| Compound | Symmetry | Theory | Remark | Mixing energy relative to SnSi5N8 and SnGe5N8 in the Pm structure [meV per atom] |
|---|---|---|---|---|
| SnSiGe4N8 | No. 6 | r2SCAN+D3(BJ)-ATM | doubtful: it includes the strain energy of another functional's geometry | 19.99 |